DFT results

We ran SevenNet-0 (machine-learned potential) on Ca3ZnAl3Cd2 (P-62m) (remark: doubtful: it relaxed to a cell whose proportions differ from the given one's by over 8%) and found that its bulk modulus is 44 GPa.
When PbRuTeO6 (P312, trigonal) (biaxial ε∥ = +1%, (0001) plane) is calculated with SOGGA, the net magnetic moment is 0.22 μB per atom.
When ordered Cd0.5Hg0.5Te (Pmn21, orthorhombic) (at 1 GPa) is calculated with HSE, the computed smallest direct gap is 0.719 eV.
We ran GGA-PBEsol on Ca3MgPNI2 (Pm, monoclinic) and found that its bulk modulus is 44 GPa.
We ran PET-OMAD-S (machine-learned potential) on Al2GaB2P5 (Cm, monoclinic) (uniaxially strained by +3% along [010]) and found that its volume is 16.6 Å³ per atom.
We ran r²SCAN on SrLiBi (P-6m2, hexagonal) and found that its volume is 30.4 Å³ per atom.
We ran rev-vdW-DF2 on TiV2CN2 (Cm) (remark: doubtful: it includes the strain energy of another functional's geometry) and found that its formation energy is -1.06 eV per atom.
We ran r²SCAN on LaZn3 (Pmmn) and found that its resistivity at 300 K is 50.4 μΩ cm.
When Ga3AlN4 (R3m) (-0.8% uniaxial strain along [11-20]) is calculated with GFN1-xTB (tight binding) (remark: without LO-TO splitting), the highest zone-center phonon frequency is 528 cm⁻¹.
We ran r²SCAN on ordered GaSe0.75S1.25 (P1, triclinic) (+2.4% biaxial strain parallel to (001), zero out-of-plane strain) (remark: without LO-TO splitting) and found that its highest zone-center phonon frequency is 401 cm⁻¹.
When BaZrN2 (P4/nmm, tetragonal) is calculated with PET-MAD-S 1.6 (machine-learned potential), the lowest optical phonon at the zone centre (negative if imaginary) is 80.62 cm⁻¹.
We ran HSE on Ta5W (P4/mmm, tetragonal) and found that its density of states within about 0.2 eV of the Fermi level is 0.987 states/eV per atom.